Calculated properties

[DFT-PBEsol] CSi4 (Imma): lowest zone-centre optic mode frequency (negative when imaginary) = -629.5 cm⁻¹